Computed values

compound  symmetry  case  functional  formation energy E_f [eV]
Fe-Co-Pt-Ni compound Fe3Co2Pt3Ni4  No. 6  neutral vacancy on the Ni sublattice (V_{Ni}) (next to 2 Co, 4 Fe and 6 Ni), 24-atom supercell, elemental reference states  PBEsol  2.16
PdSe6Br2  No. 2  neutral vacancy on the Br sublattice (V_{Br}), 27-atom supercell, elemental reference states  r2SCAN+D3(BJ)-ATM  2.28
calcium copper silicide CaCu11Si  No. 2  neutral interstitial H (H_{i}), 26-atom supercell, elemental reference states  PBEsol  -0.14
Sn6Ge5Si  No. 156  neutral vacancy on the Sn sublattice (V_{Sn}) (site 6 of 6), 36-atom supercell, elemental reference states  PET-MAD-S 1.6 (machine-learned potential)  1.08